r2SCAN run on Rh1 Sn2 Y3 (space group Pnma) finished: theoretical density = 6.43 g/cm^3, decomposition energy ΔEd (compound minus competing phases) = -2 meV atom⁻¹, atomization energy per atom = 4.96 eV per atom, density of states at the Fermi energy = 0.40 per eV per atom